{"formula": "beta-gallium sesquioxide", "sg": "C2/m, #12", "case": "biaxial ε∥ = -1%, (100) plane", "xc": "PBEsol", "energy relative to the unstrained cell [meV/atom]": 1.689, "mean in-plane stress, positive in tension [GPa]": -2.388}
{"formula": "orthorhombic tantalum titanium silicide TaTi3Si4", "sg": "Pmmm, #47", "case": "+2.4% biaxial strain in (100), no Poisson relaxation", "xc": "MACE-MPA-0 (machine-learned potential)", "energy relative to the unstrained cell [meV/atom]": 16.17, "mean in-plane stress, positive in tension [GPa]": 6.904}
{"formula": "TiTaCo8Cu2", "sg": "R3m", "case": "-1% uniaxial strain along [0001]", "xc": "EAM (force field)", "energy relative to the unstrained cell [meV/atom]": 0.778, "uniaxial stress, positive in tension [GPa]": -1.995}
{"formula": "body-centered cubic vanadium metal", "case": "+1.5% biaxial strain in (110), no Poisson relaxation", "xc": "EAM (force field)", "energy relative to the unstrained cell [meV/atom]": 6.595, "mean in-plane stress, positive in tension [GPa]": 4.909}